Simulation summary

crystal  symmetry  functional  result
Sr2AgF6  Cmce  HSE06 hybrid DFT  calculated band gap 3.2 eV
BeIrAcN  P4/nmm  r2SCAN meta-GGA  electrons per atom (filled shells, Ac 6d) 1.4; band centre from the Fermi level (filled shells, Ac 6d) -2.74 eV; electrons per atom (filled shells, Ac 5f) 0.4; band centre from the Fermi level (filled shells, Ac 5f) -2.44 eV; electrons per atom (filled shells, Ir 5d) 7.9; band centre from the Fermi level (filled shells, Ir 5d) -2.45 eV
NiZnF5  C2/c  r2SCAN+U  calculated least direct gap 1.41 eV
TiSi2O6  Pbca  r2SCAN meta-GGA  mean Bader charge (Ti) 2.41 e; mean Bader charge (Si) 3.35 e; mean Bader charge (O) -1.52 e
SrGaIrO6  P312  r2SCAN meta-GGA  magnetic moment 0.0 μB per atom
BaInCl3  P21/m  r2SCAN+rVV10  distance to the next valence band 0.12 eV
BaSrMgZn  P4mm  r2SCAN meta-GGA  interband ε2 (3 eV) 5.8; interband ε2 (5 eV) 2.1
PtSO4  P42/m  r2SCAN meta-GGA  volume 14 Å³ per atom
Zn2Pt2Hf  Fddd  r2SCAN meta-GGA  reflectance (450 nm) 51 %; reflectance (550 nm) 54 %; reflectance (633 nm) 55 %; reflectance (650 nm) 55 %
IrInCa2O6  P21/c  r2SCAN meta-GGA  mean Bader basin volume (Ca) 11.5 Å³; mean Bader basin volume (In) 11.4 Å³; mean Bader basin volume (Ir) 11.3 Å³; mean Bader basin volume (O) 12.8 Å³
CrFeLi2O4  P-1  HSE06 hybrid DFT  sizes of the largest moments within atomic spheres (Fe) 4.02 μB; sizes of the largest moments within atomic spheres (Cr) 2.46 μB; sizes of the largest moments within atomic spheres (O) 0.21 μB
Ga2ZnRuSc4  R-3m  r2SCAN meta-GGA  unscreened plasma energy of free electrons 2.97 eV; least unscreened plasma energy over polarisations 2.91 eV; lowest plasmon 13.82 eV; sunlight absorbed by an opaque piece 47 %; daylight through a 10 nm film 25 %; width of hyperbolic range 0.00 eV
ZnAuCa  Imm2  r2SCAN meta-GGA  width of hyperbolic range 0.00 eV; mean interband ε2 from 800 to 2500 nm 30
Mn2TbBaO5  P4/nmm  r2SCAN+U  electrons per atom (filled shells, Ba 5p) 5.9; band centre from the Fermi level (filled shells, Ba 5p) -12.79 eV; electrons per atom (filled shells, Tb 5d) 1.2; band centre from the Fermi level (filled shells, Tb 5d) -4.78 eV; electrons per atom (filled shells, Mn 3d) 5.1; band centre from the Fermi level (filled shells, Mn 3d) -3.98 eV
Ag3V4S8  Cm  r2SCAN meta-GGA  bulk modulus 72 GPa
Mn8NbHf3  P3m1  r2SCAN meta-GGA  nearest neighbours (Mn–Mn) 2.50 Å; nearest neighbours (Hf–Mn) 2.95 Å; nearest neighbours (Hf–Nb) 2.95 Å